Crystal & Space group & System & Theory & Work function Φ [eV] \\
\hline
Al$_{3}$CuCo$_{2}$Zr$_{3}$ & P-62m, no. 189 & (11-20) surface plane, terminated by 2 Zr over Al & r²SCAN & 3.81 \\